Computed values

Task: estimate the scalar-relativistic CCSD(T) result for the Mn–Hg pair (neutral atoms, isolated) (head-on impact, CM-frame energies, lowest electronic state obtained) (remark: not checked against measurements).
Answer: distance of closest approach (at 1 eV) 2.363 Å, distance of closest approach (at 3 eV) 2.073 Å, distance of closest approach (at 10 eV) 1.748 Å, distance of closest approach (at 30 eV) 1.455 Å, distance of closest approach (at 100 eV) 1.135 Å and distance of closest approach (at 300 eV) 0.881 Å

Task: estimate the scalar-relativistic r2SCAN result for the S–Te pair (neutral atoms, isolated) (head-on impact, CM-frame energies, lowest electronic state obtained) (remark: not checked against measurements).
Answer: distance of closest approach (at 1000 eV) 0.580 Å

Q: What does scalar-relativistic r2SCAN give for the Nb–Sb pair (neutral atoms, isolated) (head-on impact, CM-frame energies, lowest electronic state obtained) (remark: not checked against measurements)?
A: The distance of closest approach (at 1000 eV) is 0.703 Å and the distance of closest approach (at 3000 eV) is 0.500 Å.

Task: estimate the scalar-relativistic LDA result for the F–Rb pair (neutral atoms, isolated) (head-on impact, CM-frame energies, lowest electronic state obtained) (remark: not checked against measurements).
Answer: distance of closest approach (at 1000 eV) 0.4387 Å and distance of closest approach (at 3000 eV) 0.2866 Å

Task: estimate the scalar-relativistic r2SCAN result for the C–Ne pair (neutral atoms, isolated) (head-on impact, CM-frame energies, lowest electronic state obtained) (remark: not checked against measurements).
Answer: distance of closest approach (at 1000 eV) 0.2438 Å and distance of closest approach (at 3000 eV) 0.1331 Å

Q: What does scalar-relativistic PBE0 give for the Al–Kr pair (neutral atoms, isolated) (head-on impact, CM-frame energies, lowest electronic state obtained) (remark: not checked against measurements)?
A: The distance of closest approach (at 1 eV) is 2.325 Å, the distance of closest approach (at 3 eV) is 1.987 Å, the distance of closest approach (at 10 eV) is 1.635 Å, the distance of closest approach (at 30 eV) is 1.332 Å, the distance of closest approach (at 100 eV) is 0.994 Å and the distance of closest approach (at 300 eV) is 0.722 Å.

Task: estimate the scalar-relativistic LDA result for an isolated pair of neutral K and Kr atoms (lowest electronic state found, head-on collision, by centre-of-mass energy) (remark: not checked against measurements).
Answer: distance of closest approach (at 1000 eV) 0.541 Å and distance of closest approach (at 3000 eV) 0.3687 Å

Q: What does scalar-relativistic PBE0 give for the S–Cs pair (neutral atoms, isolated) (head-on impact, CM-frame energies, lowest electronic state obtained) (remark: not checked against measurements)?
A: The distance of closest approach (at 1 eV) is 2.020 Å, the distance of closest approach (at 3 eV) is 1.908 Å, the distance of closest approach (at 10 eV) is 1.693 Å, the distance of closest approach (at 30 eV) is 1.440 Å, the distance of closest approach (at 100 eV) is 1.140 Å and the distance of closest approach (at 300 eV) is 0.846 Å.